DFT results

Crystal; Space group; Theory; Result; experimental value
NiPtZn2; P4/mmm; r2SCAN meta-GGA; "crystallographic density Dx 12.39 g/cm³; energy above the convex hull of competing phases 32 meV atom⁻¹; cohesive energy per atom 3.74 eV atom⁻¹; total DOS at the Fermi energy 0.27 per eV per atom"; -
Ca2InNb3O10; P2_1/m, no. 11; r2SCAN meta-GGA; "crystallographic density Dx 4.67 g/cm³; energy above the convex hull of competing phases 57 meV atom⁻¹; cohesive energy per atom 6.29 eV atom⁻¹"; -
NiAlO(AsO4); C2/c, no. 15; r2SCAN+U; "crystallographic density Dx 4.63 g/cm³; energy above the convex hull of competing phases 31 meV atom⁻¹"; -
Tl2Hf5TaSb3S18; P321, no. 150; r2SCAN meta-GGA; "crystallographic density Dx 4.63 g/cm³; cohesive energy per atom 4.80 eV atom⁻¹"; -
Ca2HgPb2SnAs2Se2; R-3m, no. 166; r2SCAN+rVV10; "crystallographic density Dx 6.63 g/cm³; cohesive energy per atom 3.48 eV atom⁻¹"; -
CH; P-3m1, no. 164; r2SCAN+rVV10; "crystallographic density Dx 1.70 g/cm³; energy above the convex hull of competing phases 39 meV atom⁻¹; cohesive energy per atom 5.14 eV atom⁻¹"; -
Zr19VSb12N3Te; P312, no. 149; r2SCAN meta-GGA; "crystallographic density Dx 7.67 g/cm³; cohesive energy per atom 5.41 eV atom⁻¹; total DOS at the Fermi energy 0.422 per eV per atom"; -
ThPt3; Pm-3m, no. 221; r2SCAN meta-GGA; "crystallographic density Dx 18.09 g/cm³; energy above the convex hull of competing phases 32 meV atom⁻¹; cohesive energy per atom 6.85 eV atom⁻¹; total DOS at the Fermi energy 0.34 per eV per atom"; -
TiRh2Ga2; P-3m1, no. 164; r2SCAN meta-GGA; "crystallographic density Dx 8.23 g/cm³; energy above the convex hull of competing phases 146 meV atom⁻¹; cohesive energy per atom 4.92 eV atom⁻¹; total DOS at the Fermi energy 0.66 per eV per atom"; -
alpha-stannous sulfide; -; r2SCAN meta-GGA; "crystallographic density Dx 4.90 g/cm³; energy above the convex hull of competing phases 11 meV atom⁻¹; cohesive energy per atom 3.58 eV atom⁻¹"; density = 5.08 g/cm³ (orthorhombic), cohesive energy = 682 kJ/mol (heats of formation)
phosphorus(III) chloride; Pnma, no. 62; r2SCAN+rVV10; "crystallographic density Dx 2.10 g/cm³; energy above the convex hull of competing phases -96 meV atom⁻¹; cohesive energy per atom 2.73 eV atom⁻¹"; -
cubic Laves phase ThIr2; -; r2SCAN meta-GGA; "crystallographic density Dx 18.11 g/cm³; energy above the convex hull of competing phases 7 meV atom⁻¹; cohesive energy per atom 7.57 eV atom⁻¹; total DOS at the Fermi energy 1.04 per eV per atom"; -